Simulation summary

rev-vdW-DF2//r2SCAN+rVV10 gives HfCl4 adsorbed on a full inhibitor layer of thiophene (bound by thiophene → C4H3S* + ½ H2; 4.7 per nm²) on bare Cu(111) surface (1.48 nm² cell) (remark: not checked against measurements) a molecular adsorption energy (negative if bound) of -0.34 eV.

ωB97M-V//r2SCAN+rVV10 predicts that H2 adsorbed on hydroxylated monoclinic ZrO2(-111), with 4.5 bridging OH per nm², carrying the product of O-H* + Ru(dmpd)2 → O-Ru(dmpd)* + Hdmpd (1.33 nm² cell) (remark: not checked against measurements; includes a rearrangement of the surface; the precursor's own reaction is doubtful) has a molecular adsorption energy (negative if bound) of -0.50 eV.

optB88-vdW//r2SCAN+rVV10 predicts that MoO2Br2 adsorbed on wz-CoO(0001) with 5.7 bridging OH nm⁻², as a model of the native oxide on cobalt (1.40 nm² cell) (remark: not checked against measurements; includes a rearrangement of the surface; this method nearly closes the oxide's gap) has a molecular adsorption energy (negative if bound) of -2.97 eV.

optB88-vdW//r2SCAN+rVV10 gives tetrakis(dimethylamido)hafnium adsorbed on a full inhibitor layer of pinacolborane (bound by HBpin + H* → BC6H12O2* + H2; 3.3 per nm²) on amorphous HfO2 with 6.7 OH per 100 Å² of surface (1.19 nm² cell) (remark: not checked against measurements; one patch of a glass that a learned potential made) a molecular adsorption energy (negative if bound) of -0.94 eV.